Calculations on Mg on the In site neighboring a P monovacancy (Mg_In–V_P) in zincblende InP [F-43m] (charge +1, spin 1/2, about C3v symmetry, nucleus: P with 4 In at 2.55 to 2.56 Å, 6.29 Å from the atom with the most spin, mean of 3 alike) with hybrid DFT (HSE06) (remark: this charge is never the stable one; the isotropic part lacks core polarization) yield an A_iso(³¹P) of 11.5 MHz and a ³¹P anisotropic hyperfine coupling constant b (A∥ = a + 2b) of 2.71 MHz.